According to ωB97M-V//ωB97X-D3(BJ), the gas-phase electron-impact dissociative ionization e + TaCl2(NH2) → TaCl(NH2)⁺ + Cl + 2e (remark: not checked against measurements; a ground state's spin is unsure; spin-contaminated) has a thermochemical threshold at 0 K of 12.12 eV.
According to PBE0-D3(BJ)//ωB97X-D3(BJ), the gas-phase dissociative electron attachment e⁻ + Ru(allyl) → Ru⁻ + allyl (remark: not checked against measurements; an atom's spin-orbit lowering may be too small) has a thermochemical threshold at 0 K of 1.82 eV.
According to PBE0-D3(BJ)//ωB97X-D3(BJ), dissociative electron ionisation of an isolated NbH molecule (products: Nb, H⁺, 2 e⁻) (remark: not checked against measurements) has a thermochemical threshold at 0 K of 16.19 eV.
At the PBE0-D3(BJ)//ωB97X-D3(BJ) level, the gas-phase dissociative ionization e⁻ + InF3(NHMe2) → InF3 + HNMe2⁺ + 2 e⁻ (remark: not checked against measurements) shows a thermochemical threshold at 0 K of 9.67 eV.
At the PBE0-D3(BJ)//ωB97X-D3(BJ) level, the gas-phase dissociative ionization e⁻ + HfEt(NMe2)2 → Hf(NMe2)2 + C2H5⁺ + 2 e⁻ (remark: not checked against measurements) shows a thermochemical threshold at 0 K of 10.95 eV.
At the ωB97M-V//ωB97X-D3(BJ) level, the dissociative attachment of a free electron to C2F5COF (gas phase, products CF2CF2CFO⁻ and F) (parent molecule: pentafluoropropionyl fluoride) (remark: not checked against measurements) shows a thermochemical threshold at 0 K of 3.06 eV.
According to ωB97M-V//ωB97X-D3(BJ), the gas-phase dissociative ionization e⁻ + InH3(PMe3) → InH2(PMe3) + H⁺ + 2 e⁻ (remark: not checked against measurements) has a thermochemical threshold at 0 K of 16.61 eV.
At the CCSD(T)//ωB97X-D3(BJ) level, the gas-phase ion-pair formation e⁻ + SiMe → Si⁺ + CH3⁻ + e⁻ (remark: not checked against measurements) shows a thermochemical threshold at 0 K of 10.99 eV.
At the B2GP-PLYP-D3(BJ)//ωB97X-D3(BJ) level, the dissociative attachment of a free electron to RuCl3Br (gas phase, products RuCl2Br⁻ and Cl) (remark: not checked against measurements; a ground state's spin is unsure) shows a thermochemical threshold at 0 K of -0.98 eV.
At the r2SCAN-D4//ωB97X-D3(BJ) level, the dissociative (e,2e) ionization of gas-phase GaF2(OH) to OH⁺ and neutral GaF2 (remark: not checked against measurements) shows a thermochemical threshold at 0 K of 17.05 eV.
At the PBE0-D3(BJ)//ωB97X-D3(BJ) level, the dissociative attachment of a free electron to SnF(NH2) (gas phase, products Sn(NH2)⁻ and F) (remark: not checked against measurements) shows a thermochemical threshold at 0 K of 4.48 eV.
At the PBE0-D3(BJ)//ωB97X-D3(BJ) level, the O2CH⁻ + Cu DEA channel of gaseous Cu(O2CH) (remark: not checked against measurements) shows a thermochemical threshold at 0 K of -0.01 eV.
According to PBE0-D3(BJ)//ωB97X-D3(BJ), the reaction SiBr4(g) + e⁻ → SiBr3(g) + Br⁻(g) (remark: not checked against measurements) has a thermochemical threshold at 0 K of 0.42 eV.
According to B2GP-PLYP-D3(BJ)//ωB97X-D3(BJ), the gas-phase ion-pair formation e⁻ + AsCl2(OtBu) → AsCl2⁻ + OtBu⁺ (rearranged) + e⁻ (remark: not checked against measurements; a ground state's spin is unsure) has a thermochemical threshold at 0 K of 7.32 eV.
At the ωB97M-V//ωB97X-D3(BJ) level, the gas-phase electron-impact dissociative ionization e + GaClI2 → GaI2⁺ + Cl + 2e (remark: not checked against measurements) shows a thermochemical threshold at 0 K of 11.38 eV.
At the B2GP-PLYP-D3(BJ)//ωB97X-D3(BJ) level, the gas-phase dissociative ionization e⁻ + BF3(OMe2) → BF3 + Me2O⁺ + 2 e⁻ (remark: not checked against measurements) shows a thermochemical threshold at 0 K of 10.39 eV.
At the B2GP-PLYP-D3(BJ)//ωB97X-D3(BJ) level, the gas-phase ion-pair dissociation e⁻ + MoO2Cl(NH2) → MoO2(NH2)⁺ + Cl⁻ + e⁻ (remark: not checked against measurements) shows a thermochemical threshold at 0 K of 9.17 eV.
At the CCSD(T)//ωB97X-D3(BJ) level, the gas-phase ion-pair dissociation e⁻ + WSF2 → WF2⁺ + S⁻ + e⁻ (remark: not checked against measurements) shows a thermochemical threshold at 0 K of 11.87 eV.
According to CCSD(T)//ωB97X-D3(BJ), the dissociative (e,2e) ionization of gas-phase NiCl2(AsH3) to AsH3⁺ and neutral NiCl2 (remark: not checked against measurements) has a thermochemical threshold at 0 K of 10.33 eV.
According to ωB97M-V//ωB97X-D3(BJ), the gas-phase ion-pair formation e⁻ + AlH(tBu) → AlH⁻ + tBu⁺ + e⁻ (remark: not checked against measurements) has a thermochemical threshold at 0 K of 7.84 eV.
At the ωB97M-V//ωB97X-D3(BJ) level, the gas-phase dissociative ionization e⁻ + (CH2SiH2)2 → C2H7Si2⁺ (SMILES [CH]1[SiH2]C[SiH2]1) (rearranged) + H + 2 e⁻ (parent molecule: 1,3-disilacyclobutane) (remark: not checked against measurements) shows a thermochemical threshold at 0 K of 10.63 eV.
At the CCSD(T)//ωB97X-D3(BJ) level, the gas-phase dissociative electron attachment e⁻ + SiHEt2 → SiEt2⁻ + H (remark: not checked against measurements) shows a thermochemical threshold at 0 K of 2.22 eV.
At the ωB97M-V//ωB97X-D3(BJ) level, the gas-phase ion-pair formation e⁻ + Si(NHtBu) → Si⁻ + NHtBu⁺ (rearranged) + e⁻ (remark: not checked against measurements) shows a thermochemical threshold at 0 K of 7.84 eV.
At the ωB97M-V//ωB97X-D3(BJ) level, the gas-phase dissociative ionization e⁻ + Ta(NEt2)3 → Ta(NEt2)2 + NEt2⁺ (rearranged) + 2 e⁻ (remark: not checked against measurements) shows a thermochemical threshold at 0 K of 8.72 eV.
According to PBE0-D3(BJ)//ωB97X-D3(BJ), dissociative electron attachment to gas-phase CH2NH2 forming CH2⁻ and NH2 (parent molecule: aminomethyl radical) (remark: not checked against measurements) has a thermochemical threshold at 0 K of 3.83 eV.
According to r2SCAN-D4//ωB97X-D3(BJ), the gas-phase dissociative ionization e⁻ + TaOF → TaO + F⁺ + 2 e⁻ (remark: not checked against measurements) has a thermochemical threshold at 0 K of 23.68 eV.
At the PBE0-D3(BJ)//ωB97X-D3(BJ) level, the gas-phase dissociative ionization e⁻ + PMe → P⁺ + CH3 + 2 e⁻ (remark: not checked against measurements) shows a thermochemical threshold at 0 K of 13.33 eV.
At the CCSD(T)//ωB97X-D3(BJ) level, the gas-phase dissociative electron attachment e⁻ + HfBr(NMe2) → HfBr⁻ + NMe2 (remark: not checked against measurements; the spin-orbit correction may lower a closed shell slightly too much) shows a thermochemical threshold at 0 K of 3.63 eV.
According to PBE0-D3(BJ)//ωB97X-D3(BJ), the gas-phase dissociative ionization e⁻ + Ga(acac) → Ga + acac⁺ (rearranged) + 2 e⁻ (acac: acetylacetonato) (remark: not checked against measurements) has a thermochemical threshold at 0 K of 12.62 eV.
According to r2SCAN-D4//ωB97X-D3(BJ), the gas-phase dissociative electron attachment e⁻ + CoCl(tmeda) → Co(tmeda) + Cl⁻ (tmeda: tetramethylethylenediamine) (remark: not checked against measurements; a ground state's spin is unsure) has a thermochemical threshold at 0 K of 1.55 eV.
According to B2GP-PLYP-D3(BJ)//ωB97X-D3(BJ), the gas-phase dissociative ionization e⁻ + BHEt2 → BEt2 + H⁺ + 2 e⁻ (remark: not checked against measurements) has a thermochemical threshold at 0 K of 17.91 eV.
According to B2GP-PLYP-D3(BJ)//ωB97X-D3(BJ), the gas-phase dissociative ionization e⁻ + HfF(NMe2) → Hf(NMe2)⁺ + F + 2 e⁻ (remark: not checked against measurements) has a thermochemical threshold at 0 K of 12.67 eV.